Calculated properties

According to PBEsol + non-self-consistent spin-orbit coupling on rescaled r2SCAN geometries, a substrate-free layer, 0.85 nm thick, parallel to the (100) plane of Mo2N (I41/amd, tetragonal) (conduction along [010] at 300 K, 4 atomic planes thick) (remark: not checked against measurements) has a ballistic conductance per unit width for a Fermi level shift of -0.2 eV of 8.16 G₀/nm, a ballistic conductance per unit width for a Fermi level shift of -0.1 eV of 6.31 G₀/nm, a ballistic conductance per unit width for a Fermi level shift of +0.1 eV of 6.34 G₀/nm and a ballistic conductance per unit width for a Fermi level shift of +0.2 eV of 7.10 G₀/nm. At the PBEsol on rescaled r2SCAN geometries level, a substrate-free layer, 3.1 nm thick, parallel to the (0001) plane of Pd2Al3 (P-3m1, trigonal) (slab of 30 atomic planes cleaved to leave Al 1.02 Å above the underlying Pd plane on each face, conduction along [1-100] at 300 K) (remark: not checked against measurements) shows a ballistic conductance per unit width for a Fermi level shift of -0.2 eV of 22.7 G₀/nm, a ballistic conductance per unit width for a Fermi level shift of -0.1 eV of 22.9 G₀/nm, a ballistic conductance per unit width for a Fermi level shift of +0.1 eV of 20.2 G₀/nm and a ballistic conductance per unit width for a Fermi level shift of +0.2 eV of 20.4 G₀/nm. At the PBEsol on rescaled r2SCAN geometries level, a substrate-free layer, 0.49 nm thick, parallel to the (0001) plane of Ta2N (P-3m1, trigonal) (slab of 3 atomic planes cleaved to leave Ta 1.26 Å above the underlying N plane on each face, conduction along [1-100] at 300 K) (remark: not checked against measurements) shows a ballistic conductance per unit width for a Fermi level shift of -0.2 eV of 5.63 G₀/nm, a ballistic conductance per unit width for a Fermi level shift of -0.1 eV of 5.40 G₀/nm, a ballistic conductance per unit width for a Fermi level shift of +0.1 eV of 6.07 G₀/nm and a ballistic conductance per unit width for a Fermi level shift of +0.2 eV of 6.43 G₀/nm. According to DFT (r2SCAN), a substrate-free layer, 1.42 nm thick, parallel to the (001) plane of Os2Al3 (I4/mmm, tetragonal) (slab of 10 atomic planes cleaved to leave Al 1.26 Å above the underlying Os plane on each face, conduction along [110] at 300 K) (remark: not checked against measurements) has a ballistic conductance per unit width for a Fermi level shift of -0.2 eV of 11.2 G₀/nm, a ballistic conductance per unit width for a Fermi level shift of -0.1 eV of 10.1 G₀/nm, a ballistic conductance per unit width for a Fermi level shift of +0.1 eV of 8.27 G₀/nm and a ballistic conductance per unit width for a Fermi level shift of +0.2 eV of 7.79 G₀/nm. According to PBEsol on rescaled r2SCAN geometries, a free-standing 1.3 nm thick (110) film of Al3Sc (Pm-3m) (9 atomic layers, both faces Al-terminated, with 4.2 Cl atoms/nm² adsorbed in an ordered layer on the top face, 300 K, current along [1-10]) (remark: not checked against measurements) has a ballistic conductance per unit width for a Fermi level shift of -0.2 eV of 8.00 G₀/nm, a ballistic conductance per unit width for a Fermi level shift of -0.1 eV of 8.07 G₀/nm, a ballistic conductance per unit width for a Fermi level shift of +0.1 eV of 7.61 G₀/nm and a ballistic conductance per unit width for a Fermi level shift of +0.2 eV of 7.16 G₀/nm. At the RPBE on rescaled r2SCAN geometries level, a substrate-free layer, 0.43 nm thick, parallel to the (100) plane of W2N (I41/amd, tetragonal) (conduction along [010] at 300 K, 2 atomic planes thick) (remark: not checked against measurements) shows a ballistic conductance per unit width for a Fermi level shift of -0.2 eV of 6.53 G₀/nm, a ballistic conductance per unit width for a Fermi level shift of -0.1 eV of 6.34 G₀/nm, a ballistic conductance per unit width for a Fermi level shift of +0.1 eV of 5.44 G₀/nm and a ballistic conductance per unit width for a Fermi level shift of +0.2 eV of 4.18 G₀/nm. At the PBEsol on rescaled r2SCAN geometries level, a substrate-free layer, 0.49 nm thick, parallel to the (111) plane of Nb3Al (Pm-3n, cubic) (7 atomic layers, Al-terminated on both sides, T = 300 K, transport along [1-21]) (remark: not checked against measurements; very sensitive to the Fermi level) shows a ballistic conductance per unit width for a Fermi level shift of -0.2 eV of 3.95 G₀/nm, a ballistic conductance per unit width for a Fermi level shift of -0.1 eV of 4.21 G₀/nm, a ballistic conductance per unit width for a Fermi level shift of +0.1 eV of 2.20 G₀/nm and a ballistic conductance per unit width for a Fermi level shift of +0.2 eV of 2.62 G₀/nm. At the DFT (r2SCAN) level, a substrate-free layer, 1.12 nm thick, parallel to the (110) plane of W (Im-3m, cubic) (slab of 5 atomic layers, ordered H adlayer (7 atoms/nm²) on the top surface, 300 K, transport along [001]) (remark: not checked against measurements) shows a ballistic conductance per unit width of 14.5 G₀/nm, a Sharvin conductance per unit cross section GSh/A of 1.00 ×10¹⁵ S/m², a ballistic G/A as a fraction of the bulk value of 1.14, a conductivity relative to bulk at the same constant relaxation time of 0.796 and a ballistic conductance normalised by that of the bare film for the same transport direction of 0.820. According to PBEsol on rescaled r2SCAN geometries, a substrate-free layer, 0.9 nm thick, parallel to the (0001) plane of Pd2Si (P-62m, hexagonal) (5-atomic-layer slab, Pd/Si-terminated on both sides with an as-cut spacing of 1.75 Å to the next Pd/Si layer, transport along [11-20] at 300 K) (remark: not checked against measurements) has a ballistic conductance per unit width for a Fermi level shift of -0.2 eV of 4.08 G₀/nm. According to RPBE on rescaled r2SCAN geometries, a substrate-free layer, 1.7 nm thick, parallel to the (100) plane of AuAl2 (Fm-3m, cubic) (11 atomic layers, Al-terminated on both sides, T = 300 K, transport along [011]) (remark: not checked against measurements) has a ballistic conductance per unit width for a Fermi level shift of -0.2 eV of 17.3 G₀/nm, a ballistic conductance per unit width for a Fermi level shift of -0.1 eV of 17.4 G₀/nm, a ballistic conductance per unit width for a Fermi level shift of +0.1 eV of 15.0 G₀/nm and a ballistic conductance per unit width for a Fermi level shift of +0.2 eV of 14.4 G₀/nm. According to PBEsol on rescaled r2SCAN geometries, a substrate-free layer, 1.17 nm thick, parallel to the (001) plane of TaAs (I41md, tetragonal) (asymmetric slab of 8 atomic layers, ordered O adlayer (8.4 atoms/nm²) on the Ta-terminated top surface, 300 K, transport along the lower-conductivity in-plane <100> direction) (remark: not checked against measurements) has a ballistic conductance per unit width of 4.74 G₀/nm, a Sharvin conductance per unit cross section GSh/A of 0.315 ×10¹⁵ S/m², a ballistic G/A as a fraction of the bulk value of 7.78 and a conductivity relative to bulk at the same constant relaxation time of 7.16. According to DFT (r2SCAN), a free-standing 1.14 nm thick (001) film of TaP (I41md) (8 atomic layers, unlike faces with the top one Ta-terminated, with 9 N atoms/nm² adsorbed in an ordered layer on the top face, 300 K, current along the less conductive in-plane <100> axis) (remark: not checked against measurements) has a ballistic conductance per unit width for a Fermi level shift of -0.2 eV of 7.11 G₀/nm, a ballistic conductance per unit width for a Fermi level shift of -0.1 eV of 6.36 G₀/nm, a ballistic conductance per unit width for a Fermi level shift of +0.1 eV of 3.54 G₀/nm and a ballistic conductance per unit width for a Fermi level shift of +0.2 eV of 2.90 G₀/nm. According to DFT (r2SCAN), a free-standing 1.11 nm thick (001) film of Al3Hf (I4/mmm) (D022 structure, 5 atomic layers, both faces Al-terminated, 300 K, current along [010]) (remark: not checked against measurements) has a ballistic conductance per unit width for a Fermi level shift of -0.2 eV of 6.27 G₀/nm, a ballistic conductance per unit width for a Fermi level shift of -0.1 eV of 6.30 G₀/nm, a ballistic conductance per unit width for a Fermi level shift of +0.1 eV of 6.75 G₀/nm and a ballistic conductance per unit width for a Fermi level shift of +0.2 eV of 6.11 G₀/nm. According to DFT-PBEsol, a substrate-free layer, 0.79 nm thick, parallel to the (0001) plane of Co (P63/mmc, hexagonal) (slab of 4 atomic layers, ordered H adlayer (9.6 atoms/nm²) on the top surface, 300 K, transport along [11-20]) (remark: not checked against measurements) has a ballistic conductance per unit width for a Fermi level shift of -0.2 eV of 9.16 G₀/nm, a ballistic conductance per unit width for a Fermi level shift of -0.1 eV of 9.78 G₀/nm, a ballistic conductance per unit width for a Fermi level shift of +0.1 eV of 11.7 G₀/nm and a ballistic conductance per unit width for a Fermi level shift of +0.2 eV of 12.8 G₀/nm. According to DFT (r2SCAN), a substrate-free layer, 1.28 nm thick, parallel to the (100) plane of NiSi (Pnma, orthorhombic) (20 atomic layers, Si termination top and bottom, bulk-truncated d12(Si–Ni) = 0.87 Å, ordered H adatoms (5.4 nm⁻²) on the top face only, 300 K, I ∥ [010]) (remark: not checked against measurements) has a ballistic conductance per unit width of 6.87 G₀/nm, a Sharvin conductance per unit cross section GSh/A of 0.416 ×10¹⁵ S/m², a ballistic G/A as a fraction of the bulk value of 0.734, a conductivity relative to bulk at the same constant relaxation time of 0.500 and a ballistic conductance normalised by that of the bare film for the same transport direction of 0.806. At the DFT (r2SCAN) level, a substrate-free layer, 1.16 nm thick, parallel to the (010) plane of Cu3Al (Pmmn, orthorhombic) ([001] transport at 300 K, Al/Cu-terminated on both sides, 9 atomic layers, axes chosen so that a is shorter than b) (remark: not checked against measurements) shows a ballistic conductance per unit width for a Fermi level shift of -0.2 eV of 13.7 G₀/nm, a ballistic conductance per unit width for a Fermi level shift of -0.1 eV of 13.9 G₀/nm, a ballistic conductance per unit width for a Fermi level shift of +0.1 eV of 11.0 G₀/nm and a ballistic conductance per unit width for a Fermi level shift of +0.2 eV of 11.6 G₀/nm.